amorphous Bi–Zr–O (18.6 at.% Bi, 17.9 at.% Zr and 63.6 at.% O) | r2SCAN+rVV10 (remark: a learned potential made the glass) | density 7.107 g/cm^3 | Young's modulus of elasticity 78.8 GPa | average coordination number of the cations 5.81 | mean bond length ⟨d⟩ 2.208 Å | formation energy per atom (E_form) -2.55 eV atom⁻¹
amorphous Bi–Ti–Te–O (9.8 at.% Bi, 2.4 at.% Ti, 22.7 at.% Te and 65 at.% O) | r2SCAN with HSE06's shift (remark: a learned potential made the glass) | calculated E_Tauc 3.59 eV | optical constant n at 633 nm 2.239
amorphous Zr–Al–O (25.2 at.% Zr, 9.8 at.% Al and 65 at.% O) | r2SCAN+rVV10 (remark: a learned potential made the glass) | density 4.970 g/cm^3 | Young's modulus of elasticity 135 GPa | average coordination number of the cations 5.94 | mean bond length ⟨d⟩ 2.061 Å | formation energy per atom (E_form) -3.54 eV atom⁻¹
amorphous In94Ga6 oxide | r²SCAN (remark: a learned potential made the glass) | static k value 15.0
amorphous As49In8Se43 | r2SCAN with HSE06's shift (remark: a learned potential made the glass; this method failed a lab check: Tauc gap, between like materials) | calculated E_Tauc 1.24 eV
amorphous Si82B18 oxide | r²SCAN (remark: a learned potential made the glass) | static k value 3.73
amorphous As37Se63 | r2SCAN+D3 (remark: a learned potential made the glass) | formation energy per atom (ΔEf) -0.0164 eV atom⁻¹
amorphous Hf–Y–Ti–O (20.9 at.% Hf, 12.4 at.% Y, 2.1 at.% Ti and 64.6 at.% O) | r²SCAN (remark: a learned potential made the glass) | static k value 19.2
amorphous Bi–W–O (21.5 at.% Bi, 11.6 at.% W and 66.9 at.% O) | r2SCAN with HSE06's shift (remark: a learned potential made the glass) | calculated E_Tauc 3.46 eV | optical constant n at 633 nm 2.111
amorphous GeAsSe (atomic ratio Ge:As:Se = 9:10:81) | r2SCAN with HSE06's shift (remark: a learned potential made the glass; this method failed a lab check: Tauc gap, between like materials) | calculated E_Tauc 1.55 eV
amorphous Ti–Ta–Al–O (17 at.% Ti, 9.8 at.% Ta, 5.9 at.% Al and 67.3 at.% O) | r²SCAN (remark: a learned potential made the glass) | static k value 21.2
amorphous GeAsTe (atomic ratio Ge:As:Te = 15:16:69) | r2SCAN with HSE06's shift (remark: a learned potential made the glass) | optical constant n at 1550 nm 4.305
amorphous Ge30Te46Se24 | r²SCAN (remark: a learned potential made the glass) | static k value 18.7
amorphous Ta24.8Ge4.4O70.8 | r²SCAN (remark: a learned potential made the glass) | static k value 16.2
amorphous FeYZrSi (atomic ratio Fe:Y:Zr:Si = 71:8:7:14) | r²SCAN (remark: a learned potential made the glass) | density 6.700 g/cm^3 | average coordination number 12.2 | mean bond length ⟨d⟩ 2.703 Å | formation energy per atom (E_form) -0.0608 eV atom⁻¹
amorphous Zr–Hf–O–N (25.2 at.% Zr, 9.3 at.% Hf, 58.3 at.% O and 7.2 at.% N) | r2SCAN with HSE06's shift (remark: a learned potential made the glass) | calculated E_Tauc 4.03 eV | optical constant n at 633 nm 2.264